Crystal  Space group  System  Theory  Remark  Maximum zone-center phonon frequency (no LO-TO splitting) [cm-1]
Al2Co3Ge2  #71  -1% isotropic strain within the (100) plane  DFT-PBEsol  without LO-TO splitting  405
InScK2O4  #10  -  MACE-MPA-0+D3(BJ) (machine-learned potential)  without LO-TO splitting  500